Simulation summary

vdW-DF3-opt1 predicts that the tetragonal Ca1 Sr3 Zn2 (1 1 0) surface (No. 123) (10.9 Å slab) has a DOS near E$_{F}$ (about ±0.2 eV) of 1.065 states/eV per atom. r2SCAN+SOC predicts that the orthorhombic Sb1 Te1 Ti1 (1 0 0) surface (No. 71) (11.1 Å slab) has a DOS near E$_{F}$ (about ±0.2 eV) of 0.450 states/eV per atom. r2SCAN meta-GGA gives the tetragonal Pt4 Sc5 Zn1 (1 1 0) surface (No. 123) (9.4 Å slab) a DOS near E$_{F}$ (about ±0.2 eV) of 0.611 states/eV per atom. DFT (PBEsol) gives the rhombohedral Al1 C1 Ta2 (11$\bar{2}$0) surface (No. 160) (4.6 Å slab) a DOS near E$_{F}$ (about ±0.2 eV) of 0.629 states/eV per atom. r2SCAN meta-GGA predicts that the (001) surface of Ni2GaP (P21/c) (7.8 Å film) has a DOS near E$_{F}$ (about ±0.2 eV) of 0.516 states/eV per atom. TM predicts that tetragonal Co1 Ge1 Zr1 (No. 129) has a DOS near E$_{F}$ (about ±0.2 eV) of 0.799 states/eV per atom. r2SCAN meta-GGA gives the monoclinic Ag2 W5 (1 1 0) surface (No. 12) (4.4 Å slab) a DOS near E$_{F}$ (about ±0.2 eV) of 0.875 states/eV per atom. PBEsol+D3(BJ) gives tetragonal Bi1 Ga2 Sn2 (No. 139) a DOS near E$_{F}$ (about ±0.2 eV) of 0.576 states/eV per atom. SG4 predicts that the (110) surface of SrAg2Al2 (P4/nmm) (8.8 Å film) has a DOS near E$_{F}$ (about ±0.2 eV) of 0.542 states/eV per atom. r2SCAN meta-GGA gives rhombohedral Co5 Rh2 (No. 166) a DOS near E$_{F}$ (about ±0.2 eV) of 0.968 states/eV per atom, a spin polarization ratio near the Fermi energy of -67.48 % and a highest spin moment of any atom of 2.062 Bohr magnetons. DFT-LDA gives the orthorhombic Al5 Ga1 Ni6 (0 1 0) surface (No. 65) (6.1 Å slab) (remark: doubtful) a DOS near E$_{F}$ (about ±0.2 eV) of 0.491 states/eV per atom. HISS predicts that the tetragonal Fe7 Si1 (1 0 0) surface (No. 139) (9.8 Å slab) (remark: doubtful: the cells may be in different spin or electronic states, so their differences needn't come from the stated change) has a DOS near E$_{F}$ (about ±0.2 eV) of 0.215 states/eV per atom, a spin polarization ratio near the Fermi energy of 2.18 % and a highest spin moment of any atom of 3.190 Bohr magnetons. DFT-LDA gives the (11-20) surface of Pd2CuAl3 (P-3m1) (8.5 Å film) a DOS near E$_{F}$ (about ±0.2 eV) of 0.366 states/eV per atom. DFT (PBEsol) predicts that the hexagonal Hf2 Zr7 (10$\bar{1}$0) surface (No. 189) (22.4 Å slab) has a DOS near E$_{F}$ (about ±0.2 eV) of 1.272 states/eV per atom. HSE06 hybrid DFT predicts that the trigonal Ni5 Pt1 (10$\bar{1}$0) surface (No. 164) (4.4 Å slab) has a DOS near E$_{F}$ (about ±0.2 eV) of 0.311 states/eV per atom, a spin polarization ratio near the Fermi energy of -7.27 % and a highest spin moment of any atom of 1.226 Bohr magnetons. DFT (PBEsol) predicts that tetragonal Eu1 Ga4 (No. 139) has a DOS near E$_{F}$ (about ±0.2 eV) of 0.372 states/eV per atom, a spin polarization ratio near the Fermi energy of 45.50 % and a highest spin moment of any atom of 6.820 Bohr magnetons. r2SCAN meta-GGA gives the tetragonal Al2 Au1 Zr2 (1 0 0) surface (No. 127) (9.8 Å slab) a DOS near E$_{F}$ (about ±0.2 eV) of 0.587 states/eV per atom. r2SCAN+D3(BJ) gives tetragonal Ba1 La2 Mg3 (No. 123) a DOS near E$_{F}$ (about ±0.2 eV) of 0.918 states/eV per atom. r2SCAN meta-GGA predicts that a film with its surfaces parallel to the (11$\bar{2}$0) planes of C1 Y3 (~7 Å thick, outermost Y replaced by Sc) has a DOS near E$_{F}$ (about ±0.2 eV) of 0.876 states/eV per atom. r2SCAN+rVV10 predicts that the (10-10) surface of CoAl6Ge2 (P-62m) (11.5 Å film) has a DOS near E$_{F}$ (about ±0.2 eV) of 0.317 states/eV per atom. DFT (PBEsol) predicts that the (100) surface of AgCu9 (C2/m) (8.1 Å film) (remark: doubtful) has a DOS near E$_{F}$ (about ±0.2 eV) of 0.374 states/eV per atom. r2SCAN+SOC gives BaAgSi (P63/mmc) a DOS near E$_{F}$ (about ±0.2 eV) of 0.762 states/eV per atom. HSE06 hybrid DFT predicts that orthorhombic Ru1 Ti3 (No. 71) has a DOS near E$_{F}$ (about ±0.2 eV) of 0.761 states/eV per atom and a mean Fermi velocity ⟨v$_{F}$⟩ of 3.208 10⁵ m/s. r2SCAN+rVV10 gives rhombohedral Ag1 Pd2 Sc4 (No. 166) a DOS near E$_{F}$ (about ±0.2 eV) of 0.746 states/eV per atom.